Calculated properties

[DD-PBE0 on HSE06 geometries] Si, complex formed by a substitutional Pt dopant and the O interstitial, charge +1, spin 1/2, about Cs symmetry, nucleus: Si with 3 Si at 2.36 to 2.39 Å and 1 Pt at 2.37 Å, 2.37 Å from the atom with the most spin, mean of 2 alike (remark: probably depends on the cell's size): net spin on the atom (in its Voronoi cell) = 0.068 electrons
[PBEsol on HSE06 geometries] 4H-SiC [P6₃mc, hexagonal], substitutional Cr impurity at the Si site, 4H polytype, charge -1, spin 3/2, on the quasi-cubic site of Si, about Cs symmetry, nucleus: Cr with 4 C at 2.00 to 2.03 Å, part of the defect and with the most spin: net spin on the atom (in its Voronoi cell) = 2.529 electrons